First-principles data

When B on the N site neighboring B-site Mg in hexagonal boron nitride (at the measured lattice, charge 0, spin 1/2, about C1 symmetry, nucleus: B with 2 B at 1.60 to 1.61 Å, part of the defect and with the most spin) is calculated with DD-PBE0 on HSE06 geometries, the isotropic ¹¹B hyperfine coupling a is 151 MHz, the axial ¹¹B hyperfine coupling b (A∥ = a + 2b) is 32.2 MHz, the quadrupole coupling eQVzz/h of ¹¹B is -5.84 MHz and the net spin on the atom (in its Voronoi cell) is 0.546 electrons.